Calculated properties

formula; case; method; computed min. direct gap [eV]
monoclinic sodium carbonate; (001) in-plane biaxial strain of -1.5%; HSE06@PBE; 6.085